First-principles data

crystal  case  functional  remark  adiabatic ionization energy [eV]  adiabatic electron affinity [eV]  anion vertical detachment energy [eV]
gaseous Si(GeH3)Cl3  name: trichloro(germyl)silane  r2SCAN-D4//ωB97X-D3(BJ)  not checked against measurements  9.38  0.80  2.82